First-principles data

crystal & space group & method & result \\
\hline
monoclinic C$_4$H$_{14}$N$_2$O$_6$P$_2$Zn$_2$ & P2$_1$/c, #14 & r2SCAN+rVV10 & shortest N–H distance 1.02 Å; shortest H–C distance 1.09 Å; shortest H–P distance 1.40 Å; shortest P–O distance 1.52 Å; shortest Zn–O distance 1.94 Å \\
tetragonal La$_6$YIn & P4/mmm, #123 & r²SCAN & shear modulus 18.8 GPa; Young's modulus (Y) 46.5 GPa; Poisson's ratio σ 0.24; theoretical density 6.14 g/cm³; modulus of hydrostatic compression 29.3 GPa; elastic anisotropy (universal index) 0.59 \\